{"formula": "Mg3STe2", "sg": "P-3m1, no. 164", "case": "+1% biaxial strain in the (10-10) plane", "xc": "GGA-PBEsol", "remark": "without LO-TO splitting", "maximum zone-center phonon frequency (no LO-TO splitting) [cm-1]": 299}
{"formula": "BaSrGe", "sg": "F-43m, no. 216", "xc": "GGA-PBEsol", "remark": "without LO-TO splitting", "maximum zone-center phonon frequency (no LO-TO splitting) [cm-1]": 114}
{"formula": "MgScPtCu", "sg": "F-43m, no. 216", "xc": "r²SCAN", "remark": "without LO-TO splitting", "maximum zone-center phonon frequency (no LO-TO splitting) [cm-1]": 286}
{"formula": "Ca2AuO2Br", "sg": "R-3m, no. 166", "xc": "BLYP", "remark": "without LO-TO splitting", "maximum zone-center phonon frequency (no LO-TO splitting) [cm-1]": 540}
{"formula": "Ti2Mo2N3", "sg": "I4/mmm, no. 139", "xc": "GGA-PBEsol", "remark": "without LO-TO splitting", "maximum zone-center phonon frequency (no LO-TO splitting) [cm-1]": 670}
{"formula": "SrAl2S4 (strontium thioaluminate)", "sg": "I422, no. 97", "xc": "PBEsol+SOC", "remark": "without LO-TO splitting", "maximum zone-center phonon frequency (no LO-TO splitting) [cm-1]": 506}
{"formula": "Al2BP3", "sg": "P3m1, no. 156", "case": "at 3 GPa", "xc": "r²SCAN", "remark": "without LO-TO splitting", "maximum zone-center phonon frequency (no LO-TO splitting) [cm-1]": 726}
{"formula": "Zn2PtAg", "sg": "P4/mmm, no. 123", "xc": "WC", "remark": "without LO-TO splitting", "maximum zone-center phonon frequency (no LO-TO splitting) [cm-1]": 220}
{"formula": "ICl3 (iodine(III) chloride)", "sg": "P-1, no. 2", "case": "at 4 GPa", "xc": "PBEsol+D3", "remark": "without LO-TO splitting", "maximum zone-center phonon frequency (no LO-TO splitting) [cm-1]": 345}
{"formula": "Sr2Pd3O5", "sg": "Cmmm, no. 65", "xc": "PET-OMat-S (machine-learned potential)", "remark": "without LO-TO splitting", "maximum zone-center phonon frequency (no LO-TO splitting) [cm-1]": 577}
{"formula": "FrLaO2", "sg": "P63/mmc", "xc": "r2SCAN+D3(BJ)-ATM", "remark": "without LO-TO splitting", "maximum zone-center phonon frequency (no LO-TO splitting) [cm-1]": 428}
{"formula": "CuF3 (copper trifluoride)", "sg": "R-3c, no. 167", "case": "-2.4% biaxial strain in the (10-10) plane", "xc": "r²SCAN", "remark": "without LO-TO splitting", "maximum zone-center phonon frequency (no LO-TO splitting) [cm-1]": 601}